DFT results

Formula, Symmetry, Functional, Result
tetragonal BaCeO2Cl, "P4mm, #99", r2SCAN+U, effective mass of electrons in the (001) plane 0.67 mₑ; c-axis electron effective mass 0.73 mₑ
monoclinic C4H14I6N2Pb, "P21/c, #14", r2SCAN+rVV10, effective electron mass in the b direction 0.33 mₑ; c-axis electron effective mass 0.33 mₑ; me* (⊥ bc) 27 mₑ